First-principles data

r2SCAN gives nitrogen incorporated in place of oxygen in a low-density amorphous InGaZnO4 network (mass density 5.53 g/cm³) (charge +1, as N bonded to an O, with O bonded to Ga at 1.88 Å, In at 2.27 Å, Zn at 2.46 Å, Zn at 2.49 Å, and N bonded to Zn at 1.92 Å, Zn at 1.96 Å, Ga at 2.04 Å) (remark: a learned potential made the glass) a bond length d(O-N) of 1.569 angstrom, a highest local vibrational mode frequency of the defect (harmonic, frozen host) of 734 1/cm, an AIM charge q(O) of that atom of -0.94 e and an AIM charge q(N) of that atom of -0.88 e.